First-principles data

According to r²SCAN ΔSCF on r²SCAN+rVV10 geometries, a W atom (in F5W; bonded to 5 F, and to P of the surface) of the adsorbed product of the step WF6 → WF5* + F* on clean InP(110) surface (θ = 0.68 nm⁻²) (remark: not checked against measurements; the product may have lower forms; less sure for a transition metal in a compound) has a W 4f7/2 binding-energy shift excluding final-state relaxation, relative to W coordinated to 6 F in gaseous WF6 of -1.49 eV.